Calculated properties

When 36H-silicon carbide (No. 156) (-2.25% equibiaxial strain in (0001), other strain components zero) is calculated with HSE, the electron effective mass is 0.51 m_0. In the lab, unstrained SiC (α, P63mc) shows an electron mass of 0.6 m_e (averaged effective mass).
We ran r²SCAN on La3Li3Sb4 (No. 220) and found that its electron effective mass is 0.36 m_0.